1. a-InGaZnO4 (low density, 5.24 g/cc), O atom (bonded to 3 Ga and 1 Zn; to 2 Ga and 1 Zn without the defect; 2.73 Å from the defect) at an O vacancy holding two H (charge 0; as two H on metals; the missing O was bonded to 2 In and 2 Zn; nearest metals In at 1.9 Å, In at 2.2 Å, Zn at 2.3 Å, Zn at 2.3 Å and Ga at 3.4 Å): LAK on r2SCAN geometries (remark: such values missed their lab check; a learned potential made the glass) NQCC C_Q for ¹⁷O 3.24 MHz